First-principles data

At the PET-MAD-S 1.6 (machine-learned potential) level, VNbCN (space group C2/m) shows a volume of 10.1 Å³ per atom.